Interstitial gallium (Gaᵢ) diffusion in corundum (Al₂O₃) (path: the lowest for long-range travel, charge +1) was studied in PBEsol (remark: not checked against measurements), where its migration energy ΔE_m equals 1.76 eV.
the Langmuir–Hinshelwood step RhCl₂* + H* → RhCl* + HCl* on the Si termination of RhSi(011) (structure type MnP, lattice constants b < a < c) was studied in harmonic transition-state theory on optB88-vdW//rev-vdW-DF2 (remark: the same calculation in rev-vdW-DF2 missed its lab check on barriers; no saddle was found on the path), where its log10 of the forward rate constant in s⁻¹ at 200 °C, per site at unit coverages equals 4.9, its log10 of the forward rate constant in s⁻¹ at 300 °C, per site at unit coverages equals 6.7, its log10 of the forward rate constant in s⁻¹ at 400 °C, per site at unit coverages equals 7.9 and its log10(k_rev/s⁻¹) at 300 °C, per site at unit coverages equals 13.0.
Within HSE06, a Ga vacancy with added H near the interface of amorphous Al2O3 on amorphous InGaZnO4 (2.2 Å into the amorphous InGaZnO4 from interface 1) (remark: one site in one model; the passivant doesn't stay bonded at the defect; its depth differs with its charge) is found to have a total spin magnetisation in charge state +3 of 3 μ_B, a d(H–O), shortest bond of the H atom, q = +3 of 0.962 Å, an intrinsic atomic orbital charge, H atom, q = +3 of 0.39 e and a highest Hirshfeld atomic spin density, on O, q = +3 of 0.97 μ_B.
Within transition-state theory on r²SCAN+rVV10, the reaction C5H7O2* + H2O → Hacac + OH* at a full inhibitor layer of acetylacetone (enol) (bound by Hacac → C5H7O2* + ½ H2; 3.4 per nm²) on clean TiN (100) facet (1.78 nm² cell, gas at 10 Pa) (remark: this method missed its lab check on layers' densities and losses; no saddle was found) is found to have a log10(net TOF / s⁻¹) at 150 °C, without competing reactions of -4.1, a log10(net TOF / s⁻¹) at 250 °C, without competing reactions of -1.4, a log10(net TOF / s⁻¹) at 350 °C, without competing reactions of 0.0 and a log10(net TOF / s⁻¹) at 450 °C, without competing reactions of 1.0.
Within PBEsol, monoclinic ZrO₂ (P21/c) with uncompensated O vacancies on 1.56% of O sites (clamped to the polar phase's (001) plane at -2% biaxial strain, in its own lowest orientation, Zr32O63 cell) (remark: not checked against measurements) is found to have a shortest pseudocubic lattice parameter of 4.950 Å, an intermediate axis length of the pseudocubic unit cell of 5.150 Å and a longest cell edge in the pseudocubic setting of 5.359 Å.
Brittle cleavage along a (111) sheet of Ir solutes occupying Cu lattice sites in cubic Cu (space group Fm3̄m) (4.52 Ir per nm² or 1 per 4 primitive cells of the plane, neutral cell, cut between atomic planes 2.06 Å apart) was studied in r²SCAN+rVV10 on r²SCAN geometries (remark: not checked against measurements), where its Griffith work of fracture after relaxation (both fracture surfaces together) equals 3.96 J m⁻².
Within HSE06 ΔSCF on r²SCAN+rVV10 geometries, an N atom (in C9H22N3, which has no bond to the surface; bonded to H and 2 C; donating an H bond to O) of reacted N,N'-diisopropyl-N'',N''-dimethylguanidine (turned into C9H22N3 (with H from the slab, with no bond to the surface)) on hydroxylated α-cristobalite SiO₂(101) (single silanols, 4.9 OH/nm²) (coverage 0.61 per nm²) (remark: not checked against measurements; other products may be lower) is found to have a core-level N 1s binding-energy shift (relative to N bonded to H and 2 C in gaseous Hguan) of 0.60 eV.
gaseous Ru(C4H6)⁻ (doublet, anion of: (butadiene)ruthenium) was studied in PBE0-D3(BJ)//ωB97X-D3(BJ), where its electronic spin-state splitting E_quartet − E_doublet equals 0.19 eV.